[LAK on r2SCAN geometries] reduced-density amorphous InGaZnO4 (ρ = 5.53 g cm⁻³), O atom (of those within 4 Å) whose 1s level changes most at an O vacancy (charge 0) (remark: such values missed their lab check; a learned potential made the glass; some sites may ionize in a larger cell; some sites include a lasting rearrangement of the glass): mean absolute ¹⁷O NQCC (C_Q) of 32 oxygen sites = 4.06 MHz, smallest magnitude of C_Q = e²qQ/h for ¹⁷O among 32 sites = 1.91 MHz, ¹⁷O NMR quadrupolar coupling magnitude abs(C_Q), highest of 32 sites = 5.71 MHz, standard deviation (1σ) of the magnitude of the ¹⁷O quadrupolar coupling constant C_Q over 32 sites = 0.89 MHz, mean magnitude of the ¹⁷O quadrupolar coupling constant C_Q over the 5 sites coordinated by 2 In and 1 Ga = 4.48 MHz